First-principles data

1. NaLiUI<sub>6</sub> in P-31c: r2SCAN+U energy of formation -1.24 eV/atom
2. C<sub>22</sub>H<sub>24</sub>CuN<sub>6</sub>O<sub>10</sub> in P-1: r2SCAN+rVV10 mean Bader basin volume (N) 13.4 Å³, mean Bader basin volume (H) 4.7 Å³, mean Bader basin volume (Cu) 9.8 Å³, mean Bader basin volume (C) 9.1 Å³, mean Bader basin volume (O) 17.0 Å³